tetragonal Nb8Au intermetallic (space group I4/mmm), (101) facet, d_slab = 6.4 Å | HSE06 (remark: doubtful: it includes the strain energy of another functional's geometry) | surface energy 2.5 J/m²
cubic strontium gold phosphide (SrAuP) (space group P213), (110) facet, d_slab = 9.3 Å | PBEsol | surface energy 0.6 J/m²
orthorhombic vanadium platinum boride (VPtB) (space group Cmcm), (001) facet, d_slab = 4.4 Å | PBEsol | surface energy 3.2 J/m²
hexagonal YPtNi intermetallic (space group P-62m), (10-10) facet, d_slab = 5.9 Å | r2SCAN | surface energy 1.7 J/m²
(111) L12 AgCu3 surface (space group Pm-3m), d_slab = 6.4 Å | LDA (remark: doubtful: it includes the strain energy of another functional's geometry) | surface energy 1.6 J/m²
tetragonal barium silver oxide (Ba2AgO4) (space group I4/mmm), (001) facet, d_slab = 6.4 Å | HSE06 (remark: doubtful: it includes the strain energy of another functional's geometry) | surface energy 0.4 J/m²
rhombohedral magnesium silver chloride (MgAgCl3) (space group R-3), (11-20) facet, d_slab = 13.0 Å | r2SCAN+D3(BJ) | surface energy 0.4 J/m²
tetragonal YAg2GaAl intermetallic (space group P4/nmm), (100) facet, d_slab = 4.1 Å | optB88-vdW (remark: doubtful: it includes the strain energy of another functional's geometry) | surface energy 1.2 J/m²
(101) MoSi2-type Au2Al surface, d_slab = 6.2 Å | r2SCAN | surface energy 1.2 J/m²
trigonal Sc3Pd2Ni intermetallic (space group P-3m1), (10-10) facet, d_slab = 7.9 Å | r2SCAN+rVV10 | surface energy 1.7 J/m²
monoclinic scandium tungsten nitride (ScWN3) (space group P21/m), (010) facet, d_slab = 5.2 Å | HSE06 | surface energy 1.6 J/m²
rhombohedral beryllium cadmium zinc sulfide (BeCd2ZnS4) (space group R3m), (11-20) facet, d_slab = 3.8 Å | PBEsol | surface energy 0.3 J/m²
orthorhombic zirconium titanium silicide (ZrTiSi4) (space group Pmma), (110) facet, d_slab = 7.6 Å | LDA (remark: doubtful: it includes the strain energy of another functional's geometry) | surface energy 2.0 J/m²
Nb2RuCo3 (space group P63/mmc), (10-10) surface, 4.1 Å film | PBEsol | surface energy 2.9 J/m²
cubic LiNbOsSn intermetallic (space group F-43m), (110) facet, d_slab = 6.7 Å | PET-MAD-S 1.6 (machine-learned potential) | surface energy 1.6 J/m²
rhombohedral Sc4Ag2InAl intermetallic (space group R-3m), (10-10) facet, d_slab = 4.2 Å | HSE06 (remark: doubtful: it includes the strain energy of another functional's geometry) | surface energy 1.4 J/m²